We ran PBEsol on ordered Ba0.5Sr0.5PtAs0.5P0.5 in P-3m1, #164 ((2+2) SL) and found that its theoretical density is 8.497 g cm⁻³, its ⟨dNN⟩ is 2.720 angstrom, its unit-cell parameter a is 4.187 angstrom, its length of lattice vector c is 18.57 angstrom, its mean As–neighbor distance (3 nearest neighbors) is 2.418 angstrom and its mean P–neighbor distance (3 nearest neighbors) is 2.417 angstrom.
We ran LDA on MgCdZn2O4 in P-4m2 (2 + 2 superlattice) and found that its theoretical density is 5.549 g cm⁻³, its ⟨dNN⟩ is 1.981 angstrom, its unit-cell parameter a is 3.268 angstrom, its length of lattice vector c is 18.57 angstrom, its mean Mg–neighbor distance (4 nearest neighbors) is 1.952 angstrom and its mean Cd–neighbor distance (4 nearest neighbors) is 2.164 angstrom.